DFT results

r²SCAN run on β-BaZn2As2 (I4/mmm) finished: magnetic moment per atom = 0.00 μB per atom
PBE run on N2 Si1 Sr1 (P2₁/c) finished: magnetic moment per atom = 0.00 μB per atom
r²SCAN run on Y2PtSn (Pmn21) finished: magnetic moment per atom = 0.00 μB per atom
PBE run on Al1 Na1 S2 (Pna2₁) finished: magnetic moment per atom = 0.00 μB per atom
r²SCAN run on Ni1 Pd6 Tl1 (P4/mmm) finished: magnetic moment per atom = 0.00 μB per atom
r²SCAN run on Mn4Co15Ga4Al14 (R-3m) (remark: the magnetic order is undecided) finished: magnetic moment per atom = 0.29 μB per atom
r2SCAN+U run on F6 In1 Ni1 (P-1) (remark: the magnetic order is undecided) finished: magnetic moment per atom = 0.12 μB per atom
r²SCAN run on Mg1 Sc5 (R-3m) finished: magnetic moment per atom = 0.70 μB per atom